Computed values

DFT-PBE gives GaAl5AsP5 [Pmm2] a calculated Vickers hardness (empirical relation) of 7.031 GPa, a polycrystalline longitudinal sound velocity of 7.071 km/s, a transverse wave speed cT in a polycrystalline solid of 4.061 km/s and a Debye temperature from elastic constants of 484.5 K.
DFT (LDA) predicts that Al6As4SbP [C222, No. 21] has a calculated Vickers hardness (empirical relation) of 6.286 GPa, a polycrystalline longitudinal sound velocity of 5.869 km/s, a transverse wave speed cT in a polycrystalline solid of 3.343 km/s and a Debye temperature from elastic constants of 390.0 K.
LAK gives ordered AlAs0.75P0.25 [P-43m, No. 215] a calculated Vickers hardness (empirical relation) of 7.601 GPa, a polycrystalline longitudinal sound velocity of 6.617 km/s, a transverse wave speed cT in a polycrystalline solid of 3.900 km/s and a Debye temperature from elastic constants of 453.7 K.
DFT-PBEsol gives ordered AlAs0.25P0.75 [P-43m, No. 215] a calculated Vickers hardness (empirical relation) of 6.622 GPa, a polycrystalline longitudinal sound velocity of 7.224 km/s, a transverse wave speed cT in a polycrystalline solid of 4.021 km/s and a Debye temperature from elastic constants of 482.4 K.